DFT results

1. LaAuO2 (space group P6_3/mmc): r2SCAN quadrupole coupling size (O) 5.85 MHz, highest NQR line (O) 1.75 MHz
2. Ca2RuIrGe2 (space group Ibam): r2SCAN quadrupole coupling size (Ru) 77.9 MHz, highest NQR line (Ru) 21.3 MHz, field gradient Vzz (Ge) -3.21 ×10²¹ V/m², field gradient's asymmetry (Ge) 0.73, quadrupole coupling size (Ge) 15.2 MHz, highest NQR line (Ge) 2.42 MHz
3. Na2CaRuO4 (space group Imma): r2SCAN quadrupole coupling size (Ru) 78.1 MHz, highest NQR line (Ru) 23.4 MHz
4. MgPd5Cu2 (space group I4/mmm): r2SCAN quadrupole coupling size (Cu) 11.5 MHz, highest NQR line (Cu) 6.24 MHz